Computed values

TiN (Fm-3m), cleavage along a (100) plane doped with Mn at Ti sites, 2.79 Mn per nm² or 1 per 4 primitive cells of the plane, neutral cell, cut between atomic planes 2.12 Å apart, with Ti and N outermost on both sides
functional: r2SCAN
rigid decohesion energy at an opening of 0.25 Å: 0.436 J/m2
rigid decohesion energy at an opening of 0.38 Å: 0.808 J/m2
rigid decohesion energy at an opening of 0.45 Å: 1.013 J/m2
rigid decohesion energy at an opening of 0.65 Å: 1.561 J/m2
rigid decohesion energy at an opening of 0.9 Å: 2.114 J/m2
rigid decohesion energy at an opening of 1.4 Å: 2.750 J/m2

Ru (P63/mmc), cleavage along a (0001) plane doped with Os at Ru sites, 3.95 Os per nm² or 1 per 4 primitive cells of the plane, neutral cell, cut between atomic planes 2.13 Å apart
functional: r2SCAN
rigid decohesion energy at an opening of 2.2 Å: 5.487 J/m2
rigid separation energy in the large-separation limit: 5.984 J/m2

Cu (Fm-3m), (100) cleavage with N occupying interstitial sites on the fracture plane, 3.92 N per nm² or 1 per 4 primitive cells of the plane, neutral cell, cut between atomic planes 1.79 Å apart
functional: r2SCAN
rigid decohesion energy at an opening of 0.25 Å: 0.246 J/m2
rigid decohesion energy at an opening of 0.45 Å: 0.602 J/m2
rigid decohesion energy at an opening of 0.65 Å: 0.970 J/m2
rigid decohesion energy at an opening of 0.9 Å: 1.377 J/m2
rigid decohesion energy at an opening of 1.4 Å: 1.946 J/m2
rigid decohesion energy at an opening of 2.2 Å: 2.368 J/m2

HfO2 (Pca21), cleavage on the (010) plane, polar orthorhombic structure, axes b < c < a, cut between atomic planes 0.71 Å apart, with O outermost on both sides
functional: r2SCAN
rigid decohesion energy at an opening of 0.15 Å: 0.246 J/m2
rigid decohesion energy at an opening of 0.3 Å: 0.803 J/m2
rigid decohesion energy at an opening of 0.45 Å: 1.482 J/m2
rigid decohesion energy at an opening of 0.6 Å: 2.174 J/m2
rigid decohesion energy at an opening of 0.8 Å: 3.018 J/m2
rigid decohesion energy at an opening of 1.05 Å: 3.873 J/m2

AlP (F-43m), cleavage fracture on (110) planes, cut between atomic planes 1.94 Å apart, with Al and P outermost on both sides
functional: r2SCAN
rigid decohesion energy at an opening of 1.05 Å: 1.722 J/m2
rigid decohesion energy at an opening of 1.4 Å: 2.246 J/m2
rigid decohesion energy at an opening of 1.9 Å: 2.719 J/m2
rigid decohesion energy at an opening of 2.6 Å: 3.014 J/m2
rigid decohesion energy at an opening of 3.6 Å: 3.134 J/m2
rigid separation energy in the large-separation limit: 3.172 J/m2

Rh (Fm-3m), cleavage along a (111) plane doped with In at Rh sites, 4.0 In per nm² or 1 per 4 primitive cells of the plane, neutral cell, cut between atomic planes 2.19 Å apart
functional: r2SCAN
remark: r2SCAN probably overstates the clean faces' magnetism
rigid separation energy in the large-separation limit: 4.075 J/m2

TaN (P-6m2), cleavage along a (10-10) plane doped with O at N sites, WC-type structure, 2.95 O per nm² or 1 per 4 primitive cells of the plane, neutral cell, cut between atomic planes 1.70 Å apart, with N outermost on one side and Ta on the other
functional: r2SCAN
remark: r2SCAN probably overstates the clean faces' magnetism
rigid decohesion energy at an opening of 2.2 Å: 5.446 J/m2
rigid separation energy in the large-separation limit: 5.548 J/m2

IrSi (Pnma), cleavage on the (001) plane, MnP-type structure, axes b < a < c, cut between atomic planes 0.79 Å apart, with Si outermost on both sides
functional: r2SCAN
remark: r2SCAN probably overstates the clean faces' magnetism
rigid decohesion energy at an opening of 1.05 Å: 3.069 J/m2
rigid decohesion energy at an opening of 1.4 Å: 3.853 J/m2
rigid decohesion energy at an opening of 1.9 Å: 4.541 J/m2
rigid decohesion energy at an opening of 2.6 Å: 4.967 J/m2
rigid decohesion energy at an opening of 3.6 Å: 5.158 J/m2
rigid separation energy in the large-separation limit: 5.225 J/m2

MoSi2 (I4/mmm), cleavage along a (001) plane doped with Zr at Mo sites, C11b structure, 2.44 Zr per nm² or 1 per 4 primitive cells of the plane, neutral cell, cut between atomic planes 1.33 Å apart, with Si outermost on both sides
functional: r2SCAN
rigid decohesion energy at an opening of 0.25 Å: 0.379 J/m2
rigid decohesion energy at an opening of 0.45 Å: 0.976 J/m2
rigid decohesion energy at an opening of 0.57 Å: 1.374 J/m2
rigid decohesion energy at an opening of 0.65 Å: 1.640 J/m2
rigid decohesion energy at an opening of 0.9 Å: 2.431 J/m2
rigid decohesion energy at an opening of 1.4 Å: 3.617 J/m2